According to r2SCAN+rVV10, Tl3GeF7 [No. 8] has an electron effective mass along a of 0.66 mₑ, a b-axis electron effective mass of 0.68 mₑ and an effective electron mass along c* of 2.8 mₑ.
According to r2SCAN+rVV10, CsSrYBr6 [P-31c] has an electron eff. mass (ab plane) of 8.2 mₑ and an electron effective mass me* along the c direction of 15 mₑ.
At the r2SCAN meta-GGA level, Ac2H4Se [No. 166] shows an electron eff. mass (ab plane) of 1.1 mₑ and an electron effective mass me* along the c direction of 1.1 mₑ.
According to r2SCAN meta-GGA, SrAuTeO6 [No. 5] has an electron m* at 3° relative to the a axis of 6.5 mₑ and a b-axis electron effective mass of 9.7 mₑ.
At the r2SCAN+rVV10 level, Re2O5(SO4)2 [Pbcm] shows an electron effective mass me* along the c direction of 2.0 mₑ and an electron effective mass along a of 50 mₑ.
At the r2SCAN+rVV10 level, Na3LiTh2Te6 [C2/m] shows a me* (4° from [101]) of 0.55 mₑ, a b-axis electron effective mass of 0.60 mₑ and a me* (3° from [10−1]) of 1.4 mₑ.
At the r2SCAN meta-GGA level, YTeF [No. 129] shows an electron eff. mass (ab plane) of 0.24 mₑ and an electron effective mass me* along the c direction of 22 mₑ.
According to r2SCAN+U, Sr3LaCr2Mo2O12 [No. 6] has a me* (9° from [101]) of 0.74 mₑ, a b-axis electron effective mass of 0.81 mₑ and a me* (9° from [10−1]) of 1.1 mₑ.